DFT results

r2SCAN meta-GGA run on tetragonal NiSr₂LiN₂ (P4₂/mnm, No. 136) finished: crystal density = 4.25 g/cm3, signed distance to the hull of all other phases (positive above) = 11 meV per atom, energy of cohesion = 3.86 eV per atom, total density of states (TDOS) at EF = 0.04 per eV per atom
band alignment in G0W0 (on r2SCAN's bands) run on rhombohedral HfIn₂I₆ (R-3, No. 148), (0001) surface plane finished: quasiparticle ionisation energy (IE) from G_0W_0 = 6.89 eV, E_vac − E_CBM (G0W0, most stable face) = 3.73 eV
vdW-DF-cx run on monoclinic Hf₈Te₇Se₃₃ (C2/m, No. 12), treated as non-magnetic finished: enthalpy of formation = -0.64 eV per atom
r2SCAN meta-GGA run on cubic AsTe (Fm-3m, No. 225) finished: minimum anti-site pair energy = 0.13 eV
HSE06, as a correction to r2SCAN run on kesterite SnBeCu₂S₄, (102) surface plane finished: IP (HSE06) = 6.05 eV, electron affinity χ calculated with HSE06 = 4.18 eV
r2SCAN+rVV10 run on tetragonal Cd₂SbI (I-42d, No. 122) finished: volume per atom = 37.2 Å^3/atom
DFT-LDA run on cubic BeZn₃Se₄ (P-43m, No. 215) finished: net spin moment = 0.00 μB per atom
DFT (PBEsol) run on orthorhombic Cd₃Cs₂Te₄ (Ibam, No. 72) finished: net spin moment = 0.00 μB per atom
r2SCAN meta-GGA run on triclinic ReLa₃SrSi₅O₁₈ (P1, No. 1) finished: net spin moment = 0.00 μB per atom
r2SCAN+rVV10 run on Ca3GaAs3 (Pnma) finished: crystal density = 4.06 g/cm3, signed distance to the hull of all other phases (positive above) = -21 meV per atom, energy of cohesion = 3.90 eV per atom [experimental value: density = 4.02 g/cm³ (orthorhombic, calculated from X-ray cell)]
DD-r2SCANH with spin-orbit coupling run on orthorhombic CdBa₂Se₃ (Pnma, No. 62) finished: computed Eg = 3.04 eV
r2SCAN+rVV10 run on Cu3GeS4 (I-42m) (remark: 40% if the elements aren't told apart) finished: largest {hkl} Wulff area fraction = 26 %